Simulation summary

(010) Ba2CuTeO6 surface (P-1, no. 2), outermost layer Ba, subsurface O; r2SCAN meta-GGA; surface energy γ 0.72 J m-2
(011) BaNi2Al5 surface (Immm, no. 71), outermost layer a half-occupied layer of Ba, subsurface Al; r2SCAN meta-GGA; surface energy γ 1.27 J m-2
SrCoF5 (C2/c), (11-2) surface, ending in F over F, F and Sr; r²SCAN+U; surface energy γ 0.44 J m-2
AgCSO3F3 (R-3), (10-11) surface, ending in F over O (out of AgO), F, C (out of CF), S, O, F (out of CF), O, Ag (out of AgO) and F; r²SCAN+rVV10; surface energy γ 0.32 J m-2
Ba3Co(CN)3 (P63/m), (10-10) surface, ending in N over Ba; r2SCAN meta-GGA; surface energy γ 0.51 J m-2
(100) Be2Sn2AsP3 surface (C2, no. 5), outermost layer a half-occupied layer of P, subsurface BeSn; r2SCAN meta-GGA; surface energy γ 1.05 J m-2
(112) Co2ZnGa surface (I4/mmm, no. 139), outermost layer Co2ZnGa, subsurface Co2ZnGa; r2SCAN meta-GGA; surface energy γ 1.64 J m-2
(111) YMgAu2 surface (Fm-3m, no. 225), outermost layer a half-occupied layer of Mg, subsurface Au; r2SCAN meta-GGA; surface energy γ 1.12 J m-2